AlN:Ga,Lu (4.17 and 4.17 cat%, respectively), layered hexagonal structure with the layers fixed flat, fully relaxed Al44Ga2Lu2N48 supercell, one special quasi-random structure by r2SCAN+rVV10 → effective coordination number of Al 4.6, mean bond length of Al 1.950 Å, effective coordination number of Ga 4.7, mean bond length of Ga 2.004 Å, effective coordination number of Lu 4.9, mean bond length of Lu 2.147 Å